First-principles data

We ran DFT-PBEsol on the (001) surface of SiSn (I213) (10.7 Å film, hydrogen-capped) and found that its work function φ is 4.07 eV.
We ran DFT (LDA) on a (11-20) slab of rhombohedral Ag3Cu2Al3 (R3m, #160) (5.7 Å thick film) (remark: doubtful: it includes the strain energy of another functional's geometry) and found that its surface formation energy is 1.28 J/m².